Computed values

crystal; symmetry; case; method; remark; result
tantalum(V) oxide (Ta2O5); Cmmm; ε_[010] = -1%, uniaxial; DFT (PBE); -; "ΔE vs. the undeformed cell 1.232 meV atom⁻¹; σ (uniaxial, tension positive) -2.635 GPa"
Mg2ZnO3 (magnesium zinc oxide); P-6m2; ε_[1-100] = +2.4%, uniaxial; MACE-MPA-0 (machine-learned potential); -; "ΔE vs. the undeformed cell 1.682 meV atom⁻¹; σ (uniaxial, tension positive) 2.019 GPa"
In2Ga8As5Sb5; Cm; ε_biax = +2% in the (001) plane; DFT (PBEsol); doubtful; ΔE vs. the undeformed cell 6.136 meV atom⁻¹
palladium diselenide (PdSe2); Pa-3; ε_[111] = -2%, uniaxial; PET-MAD-S 1.6 (machine-learned potential); -; "ΔE vs. the undeformed cell 1.662 meV atom⁻¹; σ (uniaxial, tension positive) -1.294 GPa"